DFT results

| Crystal | Symmetry | Theory | Result |
|---|---|---|---|
| intermetallic ZrAuIn | P63mc, hexagonal | DFT-r2SCAN | density 10.56 g/cm³; mean distance to the nearest neighbour 2.786 Å; lattice constant a 4.594 Å; lattice constant c 6.935 Å; shortest distance from Au to another atom 2.736 Å |
| TiSn3C4 | P3m1 | DFT-r2SCAN | density 6.119 g/cm³; mean distance to the nearest neighbour 2.125 Å; lattice constant a 3.525 Å; lattice constant c 11.40 Å; mean distance from the Sn site to its 4 nearest neighbours 2.174 Å |